Calculated properties

1. CoIn2 (space group Fddd): PBEsol formation energy -0.02 eV/atom
2. Zn2Pb4I11Br (space group Pm): vdW-DF-C09 (remark: doubtful: it includes the strain energy of another functional's geometry) formation energy -1.00 eV/atom
3. ordered Hf<sub>0.5</sub>Ti<sub>0.5</sub>ZrCoSi<sub>3</sub> (space group Cm, monoclinic): SevenNet-l3i5 (machine-learned potential) (remark: doubtful: it relaxed to a cell whose proportions differ from the given one's by over 8%) formation energy -0.50 eV/atom
4. VSCl (space group C2/m, monoclinic): r2SCAN+D3(BJ) formation energy -1.31 eV/atom
5. PbMoF6 (space group R-3m): OFR2 (remark: doubtful: it includes the strain energy of another functional's geometry) formation energy -2.38 eV/atom
6. TiNbCo<sub>5</sub>Pt (space group Pmm2, orthorhombic): PBEsol formation energy -0.37 eV/atom
7. Zr2NbNi4Si4 (space group Imm2): PBEsol formation energy -0.88 eV/atom
8. ordered PbS<sub>0.375</sub>Se<sub>0.5</sub>Te<sub>0.125</sub> (space group P4/mmm, tetragonal): HSE06 (remark: doubtful: it includes the strain energy of another functional's geometry) formation energy -0.54 eV/atom